| Compound | Symmetry | Case | Functional | Remark | Density of electronic states g(E) within roughly 0.4 eV on either side of the Fermi level [states/eV per atom] |
|---|---|---|---|---|---|
| Al9AuCaCo | P-6m2 | neutral Co_i, 24-atom supercell | DFT-PBEsol | - | 0.328 |
| Ga13C2 | R-3m | - | DFT-PBEsol | doubtful | 0.245 |
| S4TaW | P-6m2 | - | optB88-vdW | - | 0.347 |
| Ga2Nb3 | P4/mbm | neutral Va_Ga, 30-atom supercell | DFT-r2SCAN | - | 0.513 |